{"compound": "α-cristobalite germania", "method": "DFT-PBEsol", "density [g/cm³]": 3.893, "mean distance to the nearest neighbour [Å]": 1.754, "lattice constant a [Å]": 4.983, "lattice constant c [Å]": 7.190, "mean distance from Ge to its 4 nearest neighbours [Å]": 1.756, "experiment": "a = 4.99, c = 7.06 Å (α-cristobalite type); GeO2 (α): density 6.239 g/cm³"}